Within r2SCAN on HSE06 geometries, the Al_Si–Cr_i center in c-Si (charge 0, spin 5/2, about C3v symmetry, nucleus: Si with 3 Si at 2.34 to 2.39 Å, 1 Al at 2.48 Å and 1 Cr at 2.73 Å, 2.73 Å from the atom with the most spin, mean of 3 alike) (remark: the isotropic part lacks core polarization) is found to have an isotropic part of the ²⁹Si hyperfine tensor of 1.68 MHz and a silicon-29 dipolar hyperfine coupling constant (A∥ − A_iso)/2 of -1.84 MHz.